r²SCAN predicts that Al₁₃Au₉Ba₄ (space group P6̄m2, No. 187) has a volume of 20.9 Å³ per atom.